formula & symmetry & theory & remark & mixing energy relative to CdAl4P4S and CdAl4As4S in the R3m structure [meV atom⁻¹] \\
\hline
Cd2Al8As7PS2 & Pm & hybrid DFT (HSE06) & doubtful: it includes the strain energy of another functional's geometry & 1.471 \\